Heusler Rh2CuSn, Pt_Rh, 1 in 16; GGA-PBEsol; substitution energy: -0.06 eV
Mg5Al9 [No. 166], Mg_Al (q = 0) (site 2 of 3), 56-atom cell, Mg-rich; HSE (remark: doubtful: it includes the strain energy of another functional's geometry); E_f: 0.06 eV
Ca3Al3Si2SbO14 [No. 150], N_O (next to 1 Al and 1 Si), 1 in 42; HSE; calculated widest DOS gap near the Fermi level E_F: 3.099 eV; calculated HOMO-LUMO gap: 3.099 eV; net magnetic moment of the simulation cell (spin only): 1 Bohr magnetons; largest single-site spin moment (m_max): 0.599 Bohr magnetons
BeP2 [No. 14], Be_P (q = 0) (site 2 of 4), 24-atom cell; r²SCAN+D3(BJ)-ATM; net magnetic moment of the simulation cell (spin only): 1 Bohr magnetons; largest single-site spin moment (m_max): 0.177 Bohr magnetons
Ta12Cr [No. 166], (10-11) surface plane, 9.2 Å film; r²SCAN+SOC; electronic density of states near the Fermi level (within about 0.2 eV): 1.047 states/eV per atom
Pd3Te4 [No. 166], (10-11) surface plane, 10.5 Å film; r²SCAN; ⟨d_NN⟩: 2.615 Å; z_max − z_min of the slab's atomic positions: 9.952 Å; min. internuclear distance: 2.578 Å
MoO2 [No. 225], (311) surface plane, 8.9 Å film; HISS; CBM depth below vacuum: 3.26 eV
Ti4Mo4C3N5 [P3m1]; MS1; electronic density of states near the Fermi level (within about 0.4 eV): 0.470 states/eV per atom